First-principles data

We ran harmonic transition-state theory on RPBE//rev-vdW-DF2 on the reaction MoCp(CO)2(NO)* → Mo(cyclo[CCHCHCHCH])(CO)2(NO)* + H* on Mo(110) precovered with 9.1 CO per nm² (1.75 nm² cell) (remark: an adsorbed state may be short-lived; the barrier may be too high, as the path starts above the reactants' lowest state; the layer rearranges into a higher form than its reference, and a lower one may exist; may be too fast, as any rise to the separated fragments isn't counted) and found that its log10 of the forward rate constant in s⁻¹ at 200 °C is -21.8, its log10 of the forward rate constant in s⁻¹ at 300 °C is -15.8 and its log10 of the forward rate constant in s⁻¹ at 400 °C is -11.6. When K incorporated on the Al sublattice (KAl) in Al7BN8 [#8] (an ordered alloy, on the 4b site with 4 N neighbours at a mean 1.90 Å) is calculated with DFT-HSE06 (remark: a lower state may be missing; the host's gap may be too narrow), the (2-/-) defect level above the top of the valence band is 1.96 eV and the (2-/-) defect level below the bottom of the conduction band is 3.09 eV. When the second transition state in the aqueous cleavage of the Zr-N bond of Zr(OH)3-NHZr(OH)3 (a cluster model of the oxidised surface of a nitride of Zr) by H2O2 (keeping its O-O bond) (3 further explicit waters, etchant at 1 mol/L, a path on which the metal first binds the new group; at this point: H transfer) is calculated with B3LYP-D4/C-PCM, the Zr-N bond distance (bond to the leaving group) is 2.322 Å and the imaginary frequency (absolute value) is 550 cm⁻¹. We ran DD-PBE0 on HSE06 geometries on the Ba–S complex (BaHf–SO) in baddeleyite-type HfO2 (charge -1, spin 1/2, on the O site with 3 Hf at a mean 2.08 Å, about C1 symmetry, nucleus: S with 2 O at 2.31 to 2.54 Å, 3 Hf at 2.45 to 2.71 Å and 1 Ba at 2.97 Å, part of the defect and with the most spin) (remark: this charge is never the stable one; the isotropic part lacks core polarization) and found that its ³³S hfcc a_iso is 30.4 MHz and its anisotropic ³³S hyperfine parameter b (A∥ = a + 2b) is 60.2 MHz. When a Ge-centred dangling bond with Si₂Ge back-bonds near the SiO2/Si0.75Ge0.25(001) interface with Si0.75Ge0.25 at its own relaxed lattice constant (0.9 Å into the Si0.75Ge0.25 from interface 1, total charge 0, reaction: Ge• + HF → Ge-F + H) is calculated with r2SCAN+rVV10 (remark: one path at one site in one model; not checked against measurements), the reaction energy ΔE_r with non-interacting reactants and non-interacting products is 0.90 eV. We ran optB88-vdW//rev-vdW-DF2 on the reaction Cu(P(CH3)3)Cp(g) + 1/3 (CH3)2NNH2(g) → Cu(s) + CpH(g) + P(CH3)3(g) + 1/3 CH3NCH2(g) + 1/6 N2(g) (remark: this method missed its lab check, putting depositions too far uphill) and found that its reaction energy (electronic) is -0.23 eV, its thermodynamic driving force as ΔG of reaction at 200 °C, each gas at 1 bar is -1.11 eV, its thermodynamic driving force as ΔG of reaction at 300 °C, each gas at 1 bar is -1.27 eV and its thermodynamic driving force as ΔG of reaction at 400 °C, each gas at 1 bar is -1.43 eV. When a C atom (in C4H10AlO; bonded to 3 H and Al) of the adsorbed product of the step O-H* + AlMe2(OiPr) → O-AlMe(OiPr)* + CH4 on hydroxylated anatase TiO2(001) slab with 4.7 terminally bound OH per nm² of surface (coverage 0.78 per nm²) is calculated with r2SCAN ΔSCF on r2SCAN+rVV10 geometries (remark: not checked against measurements; the real surface's full reconstruction is left out; the product may have lower forms), the chemical shift of the carbon 1s binding energy relative to carbon bound to 3 H and Al in dimethylaluminium isopropoxide vapour is -0.96 eV, the initial-state part of the C 1s shift (relative to C bonded to 3 H and Al in gaseous AlMe2(OiPr)) is 0.03 eV and the core-hole screening (final-state) term of the C 1s binding energy shift w.r.t. C with 3 H and one Al neighbors in gas-phase DMAI is -0.99 eV. We ran ωB97X-D3(BJ) on the RhH(CO)4 + Cl → Rh(CO)4 + HCl abstraction transition state in the gas phase (doublet path) and found that its length of the breaking Rh–H bond is 1.61 Å, its Mayer bond order of the scissile rhodium–hydrogen bond is 0.62, its length of the developing chlorine–hydrogen bond is 1.84 Å and its MBO of the forming Cl–H bond is 0.24. When the first-order saddle point for OH⁻-induced cleavage of the Ta-O bond of TaO(OH)2-OTaO(OH)2 (Ta2O5 cluster), in water (1 further explicit water, etchant at 1 mol/L, hydrolysis; at this point: Ta-O breaks) is calculated with B3LYP-D4/C-PCM, the Ta-O bond distance (bond to the leaving group) is 3.171 Å and the imaginary frequency (absolute value) is 64 cm⁻¹. When Ru diffusion via vacancies in AuAl2 [#225] (on Al's site, paired with a vacancy of Al) is calculated with RPBE on r2SCAN geometries (remark: the same calculation in r2SCAN missed its lab check; an upper bound), the E_a for diffusion at constant c_v is 0.67 eV. When the reaction O-Si(OEt)3* + O3 → O-Si(OEt)2(OCHMe-OOOH)* (oxidant's insertion; following O-H* + Si(OEt)4 → O-Si(OEt)3* + EtOH; the grafted Si is bonded to one O of the surface) on α-cristobalite SiO2(101) with 4.9 Q3 silanols (single Si-OH) per nm² (1.63 nm² cell) is calculated with r2SCAN+rVV10 (remark: not checked against measurements; one determinant describes ozone poorly), the surface reaction barrier from the adsorbed reactant, E_act is 0.48 eV, the relative energy of the transition state (zero = separated reactants) is 0.13 eV, the reverse barrier is 2.72 eV and the ΔE‡_overall, largest rise from any state to a subsequent one is 0.48 eV. We ran LC-ωPBE-D3(BJ)/SMD//B3LYP-D4 with no outer waters on the aqueous equilibrium [Zr(OH)2(H2O)6]²⁺ + C7H6O3 ⇌ [Zr(C7H4O3)(H2O)6]²⁺ + 2 H2O (ligand, in any protonation state: salicylate) (remark: not checked against measurements, and ωB97M-V/SMD's mean absolute error on binding constants is 9.3 log units) and found that its base-10 logarithm of the equilibrium constant at 25 °C is 5.8.